Crystal & Symmetry & Case & Method & Remark & Result \\
\hline
Sr2CaSe3 & P-3m1 & - & r2SCAN & - & conduction-band effective mass 0.39 mₑ \\
Al1 Ni1 Ti1 W1 & F-43m & - & PBEsol & without LO-TO splitting & top zone-centre optical mode 317 1/cm \\
C1 Ga1 N1 W1 & P3m1 & - & HSE06 & - & computed energy gap 0.00 eV \\
Cl4 Cs2 O2 Ru1 & I4/mmm & - & r2SCAN & doubtful: two programs disagree under PBEsol & lowest zone-centre optic mode frequency (negative when imaginary) -116.8 1/cm \\
Li1 P1 Sn1 & P6_3mc & - & optPBE-vdW & - & cell volume per atom 22.0 Å³/atom \\
Au1 Ir2 Y3 & P4/mmm & - & MACE-MPA-0 (machine-learned potential) & - & lowest zone-centre optic mode frequency (negative when imaginary) 51.02 1/cm \\
Ti1 W1 Zn4 & P4/mmm & - & MACE-MPA-0 (machine-learned potential) & doubtful: it relaxed to a cell whose proportions differ from the given one's by over 8% & lowest zone-centre optic mode frequency (negative when imaginary) 74.67 1/cm \\
Mg1 Mo1 Pt6 & P4/mmm & - & PET-OMAD-S (machine-learned potential) & - & compression modulus 230 GPa \\
Mg2Pd3Sb & P-3m1 & -2.4% biaxial strain in the (0001) plane & r2SCAN & without LO-TO splitting & top zone-centre optical mode 280 1/cm \\
Ba2 Ca1 Nb1 O6 & C2/m & - & PBEsol & - & cell volume per atom 15.0 Å³/atom \\
Li2InGaTe4 & I-4 & at 8 GPa & PBEsol & - & cell volume per atom 25.5 Å³/atom \\
Au2 Cu1 Sn1 & R3m & -1.5% biaxial strain parallel to (10-10) & PBEsol & - & DOS within ~0.2 eV of E_F 0.345 states/eV per atom; mean carrier speed at the Fermi energy 9.464 10⁵ m/s; mean in-plane stress σ_∥ (positive = tensile) -0.331 GPa \\
Mg4 S1 Se3 & Cm & - & r2SCAN & - & ΔE_f -1.52 eV atom⁻¹ \\
Mn2 Os1 Si1 & Pmmm & +1.2% biaxial strain parallel to (100) & MACE-MPA-0 (machine-learned potential) & - & cell volume per atom 12.3 Å³/atom \\
Cd3 Hg1 S4 & R3m & - & LDA & doubtful: it includes the strain energy of another functional's geometry & ΔE_f -0.55 eV atom⁻¹ \\
Ca3BSbO3 & P63/mmc & - & LDA & - & ΔE_f -2.58 eV atom⁻¹ \\